Calculated properties

* TiAl6 (C2/m): DFT-HSE06 calculated E_gap 0.00 eV
* Na2Pt2P2S7O (Cm): DFT-HSE06 calculated E_gap 2.72 eV